DFT results

* monoclinic Nb$_{4}$TaHfN$_{6}$ (Pm): r²SCAN ΔE$_{f}$ -1.38 eV atom⁻¹
* rhombohedral Al$_{4}$NiAg$_{3}$ (R3): r2SCAN+rVV10 (remark: doubtful: it includes the strain energy of another functional's geometry) ΔE$_{f}$ -0.12 eV atom⁻¹
* cubic TiRbCsCl$_{6}$ (F$\bar{4}$3m): r²SCAN (remark: doubtful: it includes the strain energy of another functional's geometry) ΔE$_{f}$ -2.11 eV atom⁻¹
* tetragonal AlLiCs$_{2}$I$_{6}$ (P4/mmm): GGA-PBEsol ΔE$_{f}$ -1.25 eV atom⁻¹